RPBE//r2SCAN+rVV10 predicts that the reaction Si-H* + V(NMe2)4 → Si-V(NMe2)3* + HNMe2 (ligand exchange on a hydrogen-ended surface) on Si(100)-(2×1):H, one H per surface dimer atom (in-plane supercell area 1.18 nm²) (remark: not checked against measurements) has an adsorption energy before reaction, E(adsorbed) − E(separated) of 0.65 eV, a reaction energy after desorption of the gaseous product, relative to the separated reactants of 0.69 eV, a reaction energy excluding product desorption (separated reactants to adsorbed products) of 1.75 eV and a desorption energy E_des (gaseous product) of -1.06 eV.
HSE06-D3(BJ)//r2SCAN+rVV10 with a ωB97M-V cluster correction gives the reaction O-Si(SiCl3)Cl2* + Me2NNH2 → O-Si(SiCl3)Cl(NHNMe2)* + HCl (co-reactant's ligand exchange; following O-H* + Si2Cl6 → O-Si(SiCl3)Cl2* + HCl; the grafted Si is bonded to one O of the surface; SiCl3 = trichlorosilyl) on α-cristobalite SiO2(101) with 4.9 single silanols per nm² (1.63 nm² cell) (remark: not checked against measurements) an E(pre-reaction complex) − E(surface) − E(gas-phase reactant) of -0.89 eV, a ΔE from infinitely separated reactants to infinitely separated products of -0.04 eV, an energy change on going from infinitely separated reactants to surface-bound products, before any desorb of -0.37 eV and a desorption energy of the gaseous byproduct of 0.33 eV.